Calculated properties

Calculations on Al6As5P (P-4m2) with PBEsol yield a harmonic average of the effective mass of holes over crystal directions of 0.251 m0, a VRH shear modulus G of 40.52 GPa, a VRH Young's modulus of 102.9 GPa, a C11 of 136.7 GPa and a C12 of 30.99 GPa. Calculations on HfO4Pb2 (P42/mbc) with PBEsol yield a harmonic average of the effective mass of holes over crystal directions of 0.924 m0, a C11 of 54.23 GPa, a C12 of 54.20 GPa, a C13 of 26.48 GPa and a C33 of 155.0 GPa. With r2SCAN+SOC, we obtain for AsCs4Na2P (P-6m2) (remark: doubtful) a harmonic average of the effective mass of holes over crystal directions of 2.591 m0. Calculations on AgCaF6Sc (P3) with r2SCAN (remark: doubtful) yield a harmonic average of the effective mass of holes over crystal directions of 7.985 m0. With r2SCAN, we obtain for BiKLiRb (P21/m) a harmonic average of the effective mass of holes over crystal directions of 2.425 m0, a max. Γ phonon freq. (computed cell) of 421.2 cm-1 and a formation energy referenced to the Cmcm phases of Rb2LiBi and K2LiBi of 0.296 meV/atom. With mBEEF, we obtain for CaS5Sr4 (I4/mmm) a harmonic average of the effective mass of holes over crystal directions of 0.636 m0. With AK13, we obtain for In2S2Se (I41md) (remark: doubtful) a harmonic average of the effective mass of holes over crystal directions of 2.166 m0. Calculations on Al3AsSb2 (P3m1) with WC yield a harmonic average of the effective mass of holes over crystal directions of 0.176 m0. Calculations on Hg2Mg2SeTe3 (Fmm2) with mBJ yield a harmonic average of the effective mass of holes over crystal directions of 0.329 m0. Calculations on MgSeSnTe (P63mc) with rVV10 yield a harmonic average of the effective mass of holes over crystal directions of 0.465 m0, a VRH shear modulus G of 10.00 GPa, a VRH Young's modulus of 26.95 GPa, a C11 of 50.58 GPa and a C12 of 26.12 GPa. With HSE06, we obtain for Na2LiI3Br6 (C2/m) a harmonic average of the effective mass of holes over crystal directions of 1.443 m0 and a max. Γ phonon freq. (computed cell) of 207.4 cm-1. Calculations on InSSb3Se5 (Cm) with r2SCAN-L (remark: doubtful) yield a harmonic average of the effective mass of holes over crystal directions of 0.450 m0. With MS2, we obtain for GeLiP (P3m1) a harmonic average of the effective mass of holes over crystal directions of 0.552 m0. With PBEsol, we obtain for Pb2SiS4 (Ama2) a harmonic average of the effective mass of holes over crystal directions of 0.861 m0, a VRH shear modulus G of 14.49 GPa, a VRH Young's modulus of 38.41 GPa, a ν_VRH of 0.325 and a longitudinal sound speed in the polycrystalline material of 3.145 km/s. Calculations on AcCs2LaS4 (P2/m) with r2SCAN+SOC (remark: doubtful) yield a harmonic average of the effective mass of holes over crystal directions of 0.828 m0. Calculations on B2NP (P-4m2) with GLLB-SC yield a harmonic average of the effective mass of holes over crystal directions of 0.334 m0. Calculations on Fr2NaTlF6 (Fm-3m) with PBEsol (remark: doubtful) yield a harmonic average of the effective mass of holes over crystal directions of 6.157 m0. With WC, we obtain for CaLaLiS3 (C2/m) a harmonic average of the effective mass of holes over crystal directions of 1.353 m0. With LDA, we obtain for CsRbSb2Zn2 (P-3m1) a harmonic average of the effective mass of holes over crystal directions of 0.059 m0. Calculations on Br6F3La2Y (C2/m) with r2SCAN+D3(BJ)-ATM yield a harmonic average of the effective mass of holes over crystal directions of 1.679 m0 and a max. Γ phonon freq. (computed cell) of 462.1 cm-1. Calculations on AlNbO6Pb2 (Fm-3m) with r2SCAN yield a harmonic average of the effective mass of holes over crystal directions of 0.454 m0. Calculations on Hg2Mg4S3Se2Te (C2) with WC yield a harmonic average of the effective mass of holes over crystal directions of 0.359 m0. With TASK, we obtain for GaInK2O4 (P2/m) (remark: doubtful) a harmonic average of the effective mass of holes over crystal directions of 1.487 m0. With rMGGAC, we obtain for BrHIK (P63mc) a harmonic average of the effective mass of holes over crystal directions of 2.610 m0. Calculations on F3Li2Rb (Immm) with PBEsol (remark: doubtful) yield a harmonic average of the effective mass of holes over crystal directions of 2.207 m0. Calculations on K2Pb2S3 (C2/m) with rVV10 yield a harmonic average of the effective mass of holes over crystal directions of 0.532 m0. With r2SCAN, we obtain for CuLi5O4 (C2/m) (remark: doubtful) a harmonic average of the effective mass of holes over crystal directions of 3.268 m0. With HISS, we obtain for KRbLaYS4 (P2/m) a harmonic average of the effective mass of holes over crystal directions of 0.662 m0, a VRH shear modulus G of 26.62 GPa, a VRH Young's modulus of 66.48 GPa, a max. Γ phonon freq. (computed cell) of 278.7 cm-1, a ν_VRH of 0.248 and a longitudinal sound speed in the polycrystalline material of 4.751 km/s. Calculations on HgMg3SeTe3 (Amm2) with MS0 yield a harmonic average of the effective mass of holes over crystal directions of 0.305 m0. Calculations on Al2In2PSb3 (P3m1) with HSE06 (remark: doubtful: the gap is so narrow that the bands may be inverted) yield a harmonic average of the effective mass of holes over crystal directions of 0.156 m0. With r2SCAN, we obtain for CaSn2S3 (P-3m1) a harmonic average of the effective mass of holes over crystal directions of 0.207 m0. With PBEsol, we obtain for BaPbTe2 (R3m) a harmonic average of the effective mass of holes over crystal directions of 0.853 m0, a VRH shear modulus G of 17.43 GPa, a VRH Young's modulus of 45.14 GPa, a C11 of 51.92 GPa and a C12 of 26.02 GPa.